Calculated properties

HCOOH* dissociation into HCO* and OH* on Mo(321) with 3.0 preadsorbed (CH₃)₃CN per nm², lateral cell area: 1.67 nm² by harmonic transition-state theory on optB88-vdW//rev-vdW-DF2 (remark: the same calculation in rev-vdW-DF2 missed its lab check on clean surfaces' barriers; the layer has a lower arrangement that the search missed; counts from the reactant's rearranged layer; the top may be too high, as its layer is in a higher form than the reactant's; the search may have missed a lower arrangement of the layer) → log10 of the backward rate constant in s⁻¹ (300 °C, per site at unit coverages) -6.7
NH₃* dissociation to NH₂* + H* on F/Ir(211) with 14.6 F atoms/nm², lateral cell area: 1.09 nm² by harmonic transition-state theory on optB88-vdW//rev-vdW-DF2 (remark: the same calculation in rev-vdW-DF2 missed its lab check on clean surfaces' barriers; the layer rearranges into a lower form than its reference; the layer rearranges into a higher form than its reference, and a lower one may exist; the layer has a lower arrangement that the search missed; the barrier may be too high, as the path starts above the reactants' lowest state; the surface itself rearranges) → log10 of the backward rate constant in s⁻¹ (300 °C, per site at unit coverages) 2.3
reaction Rh(MeCp)(chd)* → Rh(MeCp)* + chd* on Rh(100), chd: 1,3-cyclohexadiene by harmonic transition-state theory on optB88-vdW//rev-vdW-DF2 (remark: the same calculation in rev-vdW-DF2 missed its lab check on barriers; a ligand is bound by another atom than usual; an adsorbate's ring lies on the surface, and has nearly left its metal; the path may rise further; only an estimate, as no saddle converged) → log10 of the backward rate constant in s⁻¹ (300 °C, per site at unit coverages) -15.5
reaction CuCl* → Cu* + Cl* on Al-terminated θ-CuAl2(001) precovered with 19.2 H per nm², lateral cell area: 1.46 nm² by harmonic transition-state theory on r2SCAN+rVV10//rev-vdW-DF2 (remark: the same calculation in rev-vdW-DF2 missed its lab check on clean surfaces' barriers; the surface itself rearranges; the barrier may be too high, as the path starts above the reactants' lowest state; the saddle has no imaginary mode on a rigid slab; the layer rearranges into a higher form than its reference, and a lower one may exist; the saddle is mainly another motion than the bond's breaking) → log10 of the backward rate constant in s⁻¹ (300 °C, per site at unit coverages) 2.4
H₂O* + F* → HF* + OH* over Ru(0001) at an F precoverage of 11.8 per nm², lateral cell area: 1.02 nm² by harmonic transition-state theory on optB88-vdW//rev-vdW-DF2 (remark: the same calculation in rev-vdW-DF2 missed its lab check on clean surfaces' barriers; an adsorbed state may be short-lived) → log10 of the backward rate constant in s⁻¹ (300 °C, per site at unit coverages) 8.4
decomposition of SiH₃CH₃* to SiH₂CH₃* + H* on Ru/Si-terminated RuSi(110) in the CsCl structure type, preloaded with 14.4 Si/nm², lateral cell area: 0.97 nm² by harmonic transition-state theory on RPBE//rev-vdW-DF2 (remark: the surface itself rearranges) → log10 of the backward rate constant in s⁻¹ (300 °C, per site at unit coverages) 1.4
SiH₄(ads) → SiH₃(ads) + H(ads) on CoSi₂(110) with mixed Co/Si termination by harmonic transition-state theory on RPBE//rev-vdW-DF2 (remark: it probably has a faster way to split; no saddle, as the path falls straight to the products; a reactant or product has no intact minimum) → log10 of the backward rate constant in s⁻¹ (300 °C, per site at unit coverages) 8.2
H-transfer step from adsorbed CH₂CCH₂ to the Co(0001) surface, CH₂CCH₂* → CH₂CCH* + H* by harmonic transition-state theory on RPBE//rev-vdW-DF2 (remark: the saddle is mainly another motion than the bond's breaking) → log10 of the backward rate constant in s⁻¹ (300 °C, per site at unit coverages) 4.5, log10 of the reaction probability per collision from the gas (300 °C) -1.2
reaction CO2* → CO* + O* on Si-terminated tetragonal MoSi2(112) precovered with 9.7 CO per nm², lateral cell area: 1.24 nm² by harmonic transition-state theory on rev-vdW-DF2 (remark: this method missed its lab check on clean surfaces' barriers; the surface itself rearranges; the layer rearranges into a lower form than its reference; an adsorbed state may be short-lived; the layer has a lower arrangement that the search missed; the layer rearranges into a higher form than its reference, and a lower one may exist; may include a further rebuilding of the surface; the products may have a lower form, or attract; may be too fast, as any rise to the separated fragments isn't counted) → log10 of the backward rate constant in s⁻¹ (300 °C, per site at unit coverages) 13.1
the reaction Co(CH3C(O)CHC(CH2)O)(acac)2* → Co(acac)2* + CH3C(O)CHC(CH2)O* on Al/Co-terminated CoAl(110), acac: acetylacetonate by harmonic transition-state theory on rev-vdW-DF2 (remark: this method missed its lab check on barriers; the program warned about an electronic state; close to its periodic image, so may depend on the cell's size; no saddle was found on the path) → log10 of the backward rate constant in s⁻¹ (300 °C, per site at unit coverages) 2.5
nitrogen transfer from HCN* to the Sc/Si-terminated ScSi(010) surface (c < a < b axis convention) to give CH* and N* by harmonic transition-state theory on r2SCAN+rVV10//rev-vdW-DF2 (remark: the same calculation in rev-vdW-DF2 missed its lab check on barriers; a lower minimum than the products' lies just after the saddle) → log10 of the backward rate constant in s⁻¹ (300 °C, per site at unit coverages) 3.0